Crystal  Symmetry  Case  Theory  Remark  Result
TaMg$_{2}$N$_{3}$  C2/m, no. 12  Ta vacancy defect (Vac$_{Ta}$), at the defect's most favorable μ limit  r²SCAN with HSE06 band edges  -  formation energy with Fermi level at valence band top (charge +1) 5.62 eV; formation energy with Fermi level at valence band top (charge -5) 11.65 eV
SnIn$_{2}$ZnAs$_{4}$  I-42m, no. 121  (001) surface, terminated by half a layer of In over 2 As  r²SCAN+rVV10  -  tensile surface stress averaged over directions 0.5 N/m
Na$_{2}$KP$_{3}$O$_{9}$  P-1, no. 2  F replacing O (F$_{O}$), 2i site at (0.39, 0.11, 0.23)  hybrid DFT (HSE06)  -  transition level above valence band (+1/-1) 4.60 eV; transition level below conduction band (+1/-1) 2.56 eV
manganese phosphorus trisulfide (MnPS$_{3}$)  C2/m, no. 12  neutral S vacancy defect (Vac$_{S}$), Wyckoff 8j, x = 0.24, y = 0.34, z = 0.25, sulfur-rich growth  r²SCAN+rVV10  -  unrelaxed formation energy 1.99 eV; change of net moment 0.0 μB
Ti$_{2}$In$_{2}$O$_{7}$  C2/m, no. 12  Al replacing Ti (Al$_{Ti}$)  r²SCAN with HSE06 band edges  -  emission width at 300 K (electron capture at charge 0) 0.65 eV
ordered Ga$_{0.8}$Al$_{0.2}$Sb  R3m, no. 160  Si replacing Ga (Si$_{Ga}$), lattice site 3a (0 0 0.6), growth environment most favourable for its incorporation  r²SCAN+rVV10 with HSE06 band edges  -  formation energy with Fermi level in mid gap 0.78 eV
monoclinic HfO2  P21/c  C on O's site next to interstitial F  hybrid DFT (HSE06)  C_O–F_i can rearrange into a lower defect; F_i can rearrange into a lower defect  binding energy (positive if they attract) (Fermi level at the conduction band's bottom) -0.17 eV
TiGa$_{4}$O$_{8}$  C2/m, no. 12  (20-1) surface, terminated by O over Ga  DFT (r2SCAN)  -  surface energy 0.9 J/m2
Mo$_{3}$InLiO$_{8}$  P3m1, no. 156  Li-on-In antisite defect (Li$_{In}$)  r²SCAN with HSE06 band edges  further charges may be stable  unpaired electrons (charge -1) 1; unpaired electrons (charge -2) 0.00
Sr3GeO5  P4/ncc  N on O's site, site 16g at 0.16 0.58 0.4  r²SCAN with HSE06 band edges  -  emission width at 300 K (electron capture at charge 0) 0.63 eV
RhSr$_{2}$SbO$_{6}$  P2$_{1}$/c, no. 14  (001) surface, terminated by Sr$_{2}$O$_{2}$ over 2 O, from the bulk band edges  hybrid DFT (HSE06)  -  ionization energy 3.8 eV
P$_{2}$N$_{6}$H$_{10}$S  P2$_{1}$/c, no. 14  S vacancy defect (Vac$_{S}$)  r²SCAN+rVV10 with HSE06 band edges  -  transition level above valence band (+2/+1) 0.97 eV; transition level below conduction band (+2/+1) 4.68 eV; transition level above valence band (+1/0) 1.30 eV; transition level below conduction band (+1/0) 4.35 eV; transition level above valence band (0/-1) 5.29 eV; transition level below conduction band (0/-1) 0.36 eV
C$_{6}$H$_{4}$CsNO$_{3}$  P2$_{1}$/c, no. 14  N vacancy defect (Vac$_{N}$)  DD-RSH-CAM  -  transition level above valence band (+1/0) 2.33 eV; transition level below conduction band (+1/0) 3.24 eV; transition level above valence band (0/-1) 3.84 eV; transition level below conduction band (0/-1) 1.74 eV
germanium disulfide (GeS$_{2}$)  I-42d, no. 122  N replacing S (N$_{S}$)  r²SCAN with HSE06 band edges  -  unpaired electrons (charge +3) 0.00; unpaired electrons (charge +1) 0.00; unpaired electrons (charge 0) 1; unpaired electrons (charge -1) 0.00
PdMgSr  Pnma, no. 62  (100) surface, terminated by Sr over Mg  DFT (r2SCAN)  -  tensile surface stress averaged over directions 1.2 N/m
YPS  Pnma, no. 62  neutral Y vacancy defect (Vac$_{Y}$), Y-rich growth conditions, 4c site at fractional coordinates (0.01, 0.25, 0.15)  DFT (r2SCAN)  -  defect formation energy 7.2 eV
ordered CuInSe$_{1.5}$S$_{0.5}$  C2, no. 5  (001) surface, terminated by Cu over Se, from the bulk band edges  hybrid DFT (HSE06)  -  ionization energy 5.6 eV
Al$_{2}$TeSe$_{2}$  I4$_{1}$md, no. 109  Te-on-Se antisite defect (Te$_{Se}$), at the defect's most favorable μ limit  r²SCAN+rVV10 with HSE06 band edges  further charges may be stable  formation energy with Fermi level at valence band top (charge -4) 13.21 eV
2H-CuAlO2  P63/mmc  (21-30) surface, ending in CuO2 over 2 Al, from the bulk band edges  DFT (r2SCAN)  -  ionization energy 4.8 eV
rhombohedral boron carbide  R-3m, no. 166  (0001) surface, terminated by half a layer of C over 3 B, from the bulk band edges  hybrid DFT (HSE06)  -  ionization energy 6.7 eV
Al$_{2}$MgSiN$_{4}$  I-42m, no. 121  Mg-on-Al antisite defect (Mg$_{Al}$), at the defect's most favorable μ limit  r²SCAN with HSE06 band edges  further charges may be stable  formation energy with Fermi level in mid gap 0.89 eV
Zn$_{2}$OS  I-42d, no. 122  F replacing S (F$_{S}$), at the defect's most favorable μ limit  r²SCAN with HSE06 band edges  -  formation energy with Fermi level at valence band top (charge +1) -1.55 eV; formation energy with Fermi level at valence band top (charge 0) 0.98 eV; formation energy with Fermi level at valence band top (charge -1) 4.10 eV
YAu  Cmcm  (001) surface, ending in YAu over YAu  DFT (r2SCAN)  -  surface energy 1.3 J/m2
Ag$_{5}$PO$_{4}$Se  P4/nmm, no. 129  (101) surface, terminated by 2 O over O, from the bulk band edges  DFT (r2SCAN)  -  ionization energy 5.6 eV
ordered Mg$_{0.25}$Hg$_{0.25}$Cd$_{0.5}$Se  I-42m, no. 121  In replacing Cd (In$_{Cd}$), at the defect's most favorable μ limit  r²SCAN+rVV10 with HSE06 band edges  -  formation energy with Fermi level in mid gap -0.34 eV
HoTaO4  C2/c  Cl on O's site, site 8f at 0.16 0.29 0.66  hybrid DFT (HSE06)  further charges may be stable; 4f levels left out  transition level above valence band (+1/-1) 4.49 eV; transition level below conduction band (+1/-1) 1.23 eV
zinc oxide (ZnO)  -  Li–vacancy complex (Li$_{Zn}$–Vac$_{O}$)  DFT (r2SCAN)  Li_Zn probably holds its hole too weakly here  binding energy (positive if they attract) (Li_Zn(-1) + v_O(+2) → Li_Zn–v_O(+1)) 1.31 eV; binding energy (positive if they attract) (Li_Zn(-1) + v_O(0) → Li_Zn–v_O(-1)) 0.21 eV
Ba2CuF6  Cmce  (110) surface, ending in F over Ba  DFT (r2SCAN)  -  moment within spheres of topmost atoms (Cu) 0.75 μB
Ce2SeCl2F2  R-3m  -  r²SCAN+rVV10  -  nearest neighbours (Ce–F) 2.39 Å; nearest neighbours (Cl–F) 2.94 Å; nearest neighbours (Ce–Se) 3.16 Å
Ba$_{2}$NCl  R-3m, no. 166  (0001) surface, terminated by half a layer of Cl over Ba, from the bulk band edges  r²SCAN+rVV10  -  ionization energy 4.7 eV
Sn$_{3}$NiHf$_{5}$  P6$_{3}$/mcm, no. 193  (10-10) surface, terminated by Sn over Hf  DFT (r2SCAN)  -  outer atoms move out from slab middle (Sn) 0.04 Å
hexagonal zinc metatitanate  -  (10-17) surface, terminated by O over Zn, O and Ti$_{2}$O$_{2}$, from the bulk band edges  hybrid DFT (HSE06)  -  ionization energy 8.1 eV